Computed values

| Crystal | Space group | Case | Functional | Remark | Result |
|---|---|---|---|---|---|
| ordered W<sub>0.5</sub>Mo<sub>0.5</sub>(010) surface | No. 74 | 6.7 Å film | CHGNet 0.3.0 (machine-learned potential) | - | surface formation energy 2.1 J/m2 |
| Li2CoTiO4 | C2/m | - | PBE | without LO-TO splitting | maximum zone-center phonon frequency (no LO-TO splitting) 581 cm-1 |
| RbNa3Li4O4 | Pm | - | SevenNet-0 (machine-learned potential) | - | average volume per atom 14 A^3/atom |
| B6PN5 | P31m | neutral O interstitial, 36-atom cell, from the pure elements | PBE | doubtful: it includes the strain energy of another functional's geometry | E<sub>form</sub> 4.0 eV |
| Sn<sub>3</sub>CGe<sub>2</sub> | No. 156 | - | optB88-vdW | - | density of states within about 0.4 eV of the Fermi energy 0.171 states/eV per atom |
| Ba<sub>3</sub>ZrTi<sub>2</sub>O<sub>9</sub> | No. 38 | - | HSE06 | - | calculated largest spacing between adjacent energy levels near the Fermi level 4.107 eV; calculated energy gap between occupied and unoccupied states 4.107 eV |
| GeSb<sub>2</sub>Se<sub>4</sub>(10-11) surface | No. 166 | 10.6 Å film | r2SCAN | - | work function Φ 5.0 eV |
| YSc<sub>3</sub>HfZrO<sub>10</sub> | No. 8 | - | SevenNet-0 (machine-learned potential) | - | formation energy from the elements -3.5 eV atom⁻¹ |